{"compound": "InSn", "space_group": "P4/mmm, tetragonal", "system": "+2% uniaxial strain along [100]", "method": "HSE06", "remark": "doubtful: the k-mesh, or the interpolation on it, may be too coarse", "strain energy E_s [meV/atom]": 2.702, "uniaxial stress σ (positive in tension) [GPa]": 1.411}
{"compound": "NaHS", "space_group": "I4/m, tetragonal", "system": "-1.2% biaxial strain in the (001) plane", "method": "r²SCAN", "strain energy E_s [meV/atom]": 0.720, "average of the two in-plane principal stresses (tension taken as positive) [GPa]": -0.578}
{"compound": "Mg2Cd2HgSeTe4", "space_group": "Cm, monoclinic", "system": "-3% biaxial strain in the (010) plane", "method": "r²SCAN", "strain energy E_s [meV/atom]": 11.99, "average of the two in-plane principal stresses (tension taken as positive) [GPa]": -1.903}
{"compound": "CaWO4", "space_group": "I41/a, tetragonal", "system": "+1% uniaxial strain along [001]", "method": "MACE-MPA-0 (machine-learned potential)", "strain energy E_s [meV/atom]": 0.367, "uniaxial stress σ (positive in tension) [GPa]": 0.863}
{"compound": "SrMg3SnN4", "space_group": "Cm", "system": "+1.5% biaxial strain in the (001) plane", "method": "r²SCAN", "strain energy E_s [meV/atom]": 3.173, "average of the two in-plane principal stresses (tension taken as positive) [GPa]": 2.312}
{"compound": "BaSiN2", "space_group": "I-42d, tetragonal", "system": "+1.6% biaxial strain in the (110) plane", "method": "SOGGA11", "strain energy E_s [meV/atom]": 2.846, "average of the two in-plane principal stresses (tension taken as positive) [GPa]": 2.150}
{"compound": "scheelite-type CaMoO4", "space_group": "I41/a", "system": "+3% biaxial strain in the (110) plane", "method": "r²SCAN", "strain energy E_s [meV/atom]": 9.983, "average of the two in-plane principal stresses (tension taken as positive) [GPa]": 3.940}
{"compound": "SiSn", "space_group": "P-6m2, hexagonal", "system": "+2% biaxial strain in the (0001) plane, other dimensions held", "method": "PET-OMAD-S (machine-learned potential)", "strain energy E_s [meV/atom]": 8.980, "average of the two in-plane principal stresses (tension taken as positive) [GPa]": 2.561}
{"compound": "Cu2Al3", "space_group": "P-3m1", "system": "+2% uniaxial strain along [11-20]", "method": "EAM (force field)", "strain energy E_s [meV/atom]": 4.767, "uniaxial stress σ (positive in tension) [GPa]": 5.700}
{"compound": "tetragonal ZrO2", "system": "+1.5% shear strain between [100] and [001]", "method": "PBEsol", "strain energy E_s [meV/atom]": 0.287, "shear stress component [GPa]": 0.471}
{"compound": "Cs2Na2Mg4SbAs3", "space_group": "I4mm", "system": "-3.6% biaxial strain in the (001) plane, other dimensions held", "method": "PBEsol", "strain energy E_s [meV/atom]": 17.01, "average of the two in-plane principal stresses (tension taken as positive) [GPa]": -2.764}
{"compound": "Sr2HgO2Cl2", "space_group": "C2/m, monoclinic", "system": "-1% biaxial strain in the (001) plane", "method": "PBEsol", "strain energy E_s [meV/atom]": 0.442, "average of the two in-plane principal stresses (tension taken as positive) [GPa]": -0.370}
{"compound": "Ga2AlN2P", "space_group": "Imm2", "system": "+1.5% biaxial strain in the (100) plane", "method": "r²SCAN+D4", "strain energy E_s [meV/atom]": 6.385, "average of the two in-plane principal stresses (tension taken as positive) [GPa]": 5.049}
{"compound": "SnSiGe2", "space_group": "P-4m2, tetragonal", "system": "-2.25% biaxial strain in the (001) plane, other dimensions held", "method": "SCAN", "strain energy E_s [meV/atom]": 13.37, "average of the two in-plane principal stresses (tension taken as positive) [GPa]": -3.991}
{"compound": "Ca4OS3", "space_group": "Pmn21, orthorhombic", "system": "+2.4% shear strain between [100] and [010]", "method": "BEEF-vdW", "strain energy E_s [meV/atom]": 0.195, "shear stress component [GPa]": 0.099}
{"compound": "NiAs-type ScTe", "space_group": "P63/mmc", "system": "-2% uniaxial strain along [1-100]", "method": "LDA", "remark": "doubtful", "strain energy E_s [meV/atom]": 2.383}
{"compound": "RbTlCuAuI4", "space_group": "C2", "system": "+0.5% uniaxial strain along [100]", "method": "rev-vdW-DF2", "strain energy E_s [meV/atom]": 0.067, "uniaxial stress σ (positive in tension) [GPa]": 0.128}
{"compound": "Al2BAs3", "space_group": "P3m1, trigonal", "system": "+1% uniaxial strain along [0001], other dimensions held", "method": "N12", "strain energy E_s [meV/atom]": 1.119, "uniaxial stress σ (positive in tension) [GPa]": 1.971}
{"compound": "GeC", "space_group": "R-3m, rhombohedral", "system": "+3% biaxial strain in the (10-10) plane, other dimensions held", "method": "GFN1-xTB (tight binding)", "strain energy E_s [meV/atom]": 24.98, "average of the two in-plane principal stresses (tension taken as positive) [GPa]": 9.502}
{"compound": "MnP-type PdSi", "system": "-3.6% biaxial strain in the (100) plane", "method": "PET-OMat-S (machine-learned potential)", "strain energy E_s [meV/atom]": 25.07, "average of the two in-plane principal stresses (tension taken as positive) [GPa]": -7.640}
{"compound": "WSe3", "space_group": "Pm-3m, cubic", "system": "+2.4% biaxial strain in the (001) plane, other dimensions held", "method": "SOGGA11", "remark": "doubtful", "strain energy E_s [meV/atom]": 18.44}
{"compound": "InGa5Sb6", "space_group": "R3, rhombohedral", "system": "-2% biaxial strain in the (0001) plane", "method": "r²SCAN", "strain energy E_s [meV/atom]": 9.544, "average of the two in-plane principal stresses (tension taken as positive) [GPa]": -2.668}
{"compound": "MgCd2S2Se", "space_group": "I-4m2, tetragonal", "system": "+2.4% biaxial strain in the (001) plane, other dimensions held", "method": "r²SCAN", "strain energy E_s [meV/atom]": 10.00, "average of the two in-plane principal stresses (tension taken as positive) [GPa]": 2.691}
{"compound": "Al2SiS", "space_group": "I-42d, tetragonal", "system": "+2% uniaxial strain along [100], other dimensions held", "method": "PBEsol", "strain energy E_s [meV/atom]": 2.381, "uniaxial stress σ (positive in tension) [GPa]": 1.888}
{"compound": "Ga2Al2N3P", "space_group": "P3m1, trigonal", "system": "-0.8% biaxial strain in the (0001) plane", "method": "PET-OMat-S (machine-learned potential)", "strain energy E_s [meV/atom]": 1.394, "average of the two in-plane principal stresses (tension taken as positive) [GPa]": -2.169}
{"compound": "211 MAX phase V2AlC", "system": "-1% biaxial strain in the (11-20) plane", "method": "MACE-MPA-0 (machine-learned potential)", "strain energy E_s [meV/atom]": 2.585, "average of the two in-plane principal stresses (tension taken as positive) [GPa]": -3.459}
{"compound": "In2AlGaP3As", "space_group": "Cm", "system": "+1% biaxial strain in the (010) plane, other dimensions held", "method": "PBEsol", "strain energy E_s [meV/atom]": 2.469, "average of the two in-plane principal stresses (tension taken as positive) [GPa]": 1.662}
{"compound": "Si3GeSn2", "space_group": "I-4m2, tetragonal", "system": "+1% biaxial strain in the (001) plane", "method": "PET-OMAD-S (machine-learned potential)", "strain energy E_s [meV/atom]": 1.409, "average of the two in-plane principal stresses (tension taken as positive) [GPa]": 0.890}
{"compound": "Au3Cu5", "space_group": "Cmmm, orthorhombic", "system": "+1.2% biaxial strain in the (001) plane", "method": "EAM (force field)", "strain energy E_s [meV/atom]": 1.686, "average of the two in-plane principal stresses (tension taken as positive) [GPa]": 1.619}
{"compound": "MnP-type PtGe", "space_group": "Pnma, orthorhombic", "system": "+0.75% biaxial strain in the (100) plane", "method": "SevenNet-0 (machine-learned potential)", "strain energy E_s [meV/atom]": 0.484, "average of the two in-plane principal stresses (tension taken as positive) [GPa]": 0.596}
{"compound": "YScAlN3", "space_group": "P3m1, trigonal", "system": "+0.8% uniaxial strain along [1-100]", "method": "rev-vdW-DF2", "strain energy E_s [meV/atom]": 0.582, "uniaxial stress σ (positive in tension) [GPa]": 2.125}
{"compound": "AlSiCN", "space_group": "P3m1", "system": "+3% biaxial strain in the (11-20) plane, other dimensions held", "method": "LDA", "strain energy E_s [meV/atom]": 28.87, "average of the two in-plane principal stresses (tension taken as positive) [GPa]": 14.52}